## hydroxylated monoclinic HfO₂(1̄11) slab with a terminal OH density of 2.3 nm⁻² and a bridging OH density of 2.3 nm⁻², reaction [C6H6N]* + Ru(EtCp)2 → EtCp* + [C6H6N]Ru(EtCp) (Ru(EtCp)2 = bis(ethylcyclopentadienyl)ruthenium) at a full inhibitor layer of aniline (bound by aniline + OH* → C6H6N* + H2O; 4.6 per nm²), less one molecule per cell,, 1.31 nm² periodic slab, gas held at 10 Pa
transition-state theory on HSE06-D3(BJ)//r2SCAN+rVV10 results
remark: not checked against measurements; from a constrained structure, not a true saddle; with estimated vibrations
log10 of the rate constant of the reaction from the adsorbed state in s⁻¹ (250 °C): -48.9

## Si₀.₅Ge₀.₅(100) with OH on the Si end and H on the Ge end of each dimer, placed on alternate sides of the row, reaction MoO2Cl2 → MoO2Cl* + Cl* (opening one of the surface's Si-Ge bonds), 1.22 nm² periodic slab, gas held at 10 Pa
transition-state theory on rev-vdW-DF2//r2SCAN+rVV10 results
remark: this method missed its lab check on sticking probabilities; a lower, reacted state exists; one random arrangement of the alloy; other bonds change too; with estimated vibrations
log10 of the rate constant of the reaction from the adsorbed state in s⁻¹ (250 °C): 6.9

## clean c-TaN(100), distorted, reaction aniline → NHPh* + H* (by N-H scission, on the surface's metal atoms), 1.54 nm² periodic slab, gas held at 10 Pa
transition-state theory on rev-vdW-DF2//r2SCAN+rVV10 results
remark: this method missed its lab check on sticking probabilities; a structure isn't fully relaxed; its electronic state is in doubt; the ideal slab's distortion is peculiar to this cell; with estimated vibrations
log10 of the rate constant of the reaction from the adsorbed state in s⁻¹ (250 °C): 1.0

## clean W(110) surface, reaction [C4H9S]* + Mo(C6H6)2 → [C4H9S]Mo(C6H6)* + C6H6 at a full inhibitor layer of butanethiol (bound by BuSH → C4H9S* + ½ H2; 6.1 per nm²), 1.48 nm² periodic slab, gas held at 10 Pa
transition-state theory on optB88-vdW//r2SCAN+rVV10 results
remark: not checked against measurements; from a constrained structure, not a true saddle; with estimated vibrations
log10 of the rate constant of the reaction from the adsorbed state in s⁻¹ (250 °C): -76.5